SiO₂(101) (α-cristobalite, single SiOH: 4.9 nm⁻²), N atom (in C6H19AlHfN3O2; bonded to 2 C and Hf; one of 3 alike) of the adsorbed product of the step Al-O-H* + Hf(NMe2)4 → Al-O-Hf(NMe2)3* + HNMe2 (earlier: AlMe3 monomer binds at O-H and loses Me as CH4, then H2O replaces the grafted group's Me with OH, releasing CH4 (twice)), adsorbate coverage of 0.61 per nm²; r2SCAN ΔSCF on r2SCAN+rVV10 geometries (remark: not checked against measurements; the product may have lower forms); N 1s binding energy minus that of N bonded to 2 C and one Hf in Hf(NMe2)4 gas 0.37 eV; initial-state component of the N 1s XPS chemical shift with respect to N bonded to 2 C and Hf in gaseous tetrakis(dimethylamido)hafnium 0.80 eV; core-hole screening contribution to the N 1s core-level shift with respect to N bound to 2 C and Hf in gas-phase TDMAH -0.43 eV
hydroxylated monoclinic HfO2(-111), with 2.3 terminal OH and 2.3 bridging OH per nm², N atom (bonded to H and 2 C) of intact adsorbed imidazole, coverage 0.76 per nm²; HSE06 ΔSCF on r2SCAN+rVV10 geometries (remark: not checked against measurements); core-level N 1s binding-energy shift (relative to N bonded to H and 2 C in gaseous imidazole) 0.38 eV
beta-Si₃N₄, interstitial O atom paired with an interstitial H atom, charge +1, atom: N with 1 O at 1.49 Å and 3 Si at 1.88 to 1.89 Å, 1.5 Å from the defect; PBEsol ΔSCF on r2SCAN geometries (remark: such values missed their lab check; less sure, as charge may have moved towards the hole); N 1s BE shift referenced to the same crystallographic site in the pristine host 3.64 eV; N 1s core-level shift with respect to the site-averaged pristine bulk value 3.74 eV